r²SCAN run on Y3NiSi3 in Imm2, orthorhombic (remark: the magnetic order is undecided) finished: max. atomic moment = 0.11 μ_B, magnetization = 0.06 T, abs(P(E_F)) = 20 %
r²SCAN run on CoNiAl2 in P4/mmm, tetragonal finished: max. atomic moment = 0.77 μ_B, magnetization = 0.18 T, abs(P(E_F)) = 23 %, ferromagnetic stabilization energy relative to the lowest competing magnetic order = 13 meV per magnetic atom
r2SCAN+rVV10 run on Ba2GaGe in Amm2 (remark: the magnetic order is undecided) finished: max. atomic moment = 0.10 μ_B, magnetization = 0.05 T, abs(P(E_F)) = 14 %
r2SCAN0 run on Ba9Ca17CrO27 in Cm (remark: the magnetic order is undecided) finished: max. atomic moment = 3.28 μ_B, magnetization = 0.05 T
r²SCAN run on Ag16Cu8RuO4(PO4)7 in P1, triclinic (remark: the magnetic order is undecided) finished: max. atomic moment = 0.40 μ_B, magnetization = 0.01 T, ferromagnetic stabilization energy relative to the lowest competing magnetic order = 0.0 meV per magnetic atom
r²SCAN run on BaGdCuO2(BO3) in P4bm, tetragonal (remark: the magnetic order is undecided) finished: max. atomic moment = 6.90 μ_B, magnetization = 0.00 T, ferromagnetic stabilization energy relative to the lowest competing magnetic order = -40 meV per magnetic atom
r²SCAN run on BaY2NiO5 in Immm finished: max. atomic moment = 1.54 μ_B, magnetization = 0.00 T, ferromagnetic stabilization energy relative to the lowest competing magnetic order = -86 meV per magnetic atom
r2SCAN+U run on erbium iron borate in R32, rhombohedral (remark: 4f moments left out) finished: max. atomic moment = 4.04 μ_B, magnetization = 0.00 T, ferromagnetic stabilization energy relative to the lowest competing magnetic order = -25 meV per magnetic atom
r²SCAN run on Ti4TaIr in C2/m finished: max. atomic moment = 0.39 μ_B, magnetization = 0.00 T, abs(P(E_F)) = 0.00 %, ferromagnetic stabilization energy relative to the lowest competing magnetic order = -7 meV per magnetic atom
r2SCAN+U+rVV10 run on perovskite gadolinium chromite (remark: the magnetic order is undecided) finished: max. atomic moment = 6.85 μ_B, magnetization = 0.00 T, ferromagnetic stabilization energy relative to the lowest competing magnetic order = -27 meV per magnetic atom
r²SCAN run on MnPt5Si in P4/mmm, tetragonal finished: max. atomic moment = 4.10 μ_B, magnetization = 0.48 T, abs(P(E_F)) = 18 %, ferromagnetic stabilization energy relative to the lowest competing magnetic order = 40 meV per magnetic atom
GGA-PBEsol run on ZrPdAl in Amm2, orthorhombic (remark: the magnetic order is undecided) finished: max. atomic moment = 0.20 μ_B, magnetization = 0.05 T, abs(P(E_F)) = 14 %, ferromagnetic stabilization energy relative to the lowest competing magnetic order = 1 meV per magnetic atom
r2SCAN+rVV10 run on ZrGeTe3 in C2/m, monoclinic finished: max. atomic moment = 0.27 μ_B, magnetization = 0.00 T, abs(P(E_F)) = 0.00 %, ferromagnetic stabilization energy relative to the lowest competing magnetic order = -12 meV per magnetic atom
r2SCAN+U+rVV10 run on InCrTeO6 in P321, trigonal (remark: the magnetic order is undecided) finished: max. atomic moment = 2.44 μ_B, magnetization = 0.11 T, ferromagnetic stabilization energy relative to the lowest competing magnetic order = -3 meV per magnetic atom
GGA-PBEsol run on Co2CuSnGe in Pmma, orthorhombic (remark: the magnetic order is undecided) finished: max. atomic moment = 0.37 μ_B, magnetization = 0.10 T, abs(P(E_F)) = 11 %, ferromagnetic stabilization energy relative to the lowest competing magnetic order = 1 meV per magnetic atom
r2SCAN+rVV10 run on ScZr2Bi in I-4, tetragonal (remark: the magnetic order is undecided) finished: max. atomic moment = 0.19 μ_B, magnetization = 0.06 T, abs(P(E_F)) = 23 %, ferromagnetic stabilization energy relative to the lowest competing magnetic order = 2 meV per magnetic atom